{"formula": "underdense amorphous InGaZnO4 of density 5.53 g/cm³", "case": "11 O atoms (those within 4 Å of the defect) at interstitial H (charge -1; as H on metal; nearest metals In at 1.8 Å, In at 2.0 Å, In at 3.3 Å, Zn at 3.4 Å and Ga at 3.4 Å)", "xc": "r2SCAN", "remark": "not checked against measurements; a learned potential made the glass; usually not the lowest form at this charge; without the cell's charged background, about 0.2 eV higher per unit of positive charge", "site-averaged initial-state O 1s CLBE shift relative to the same sites without the defect [eV]": -0.19}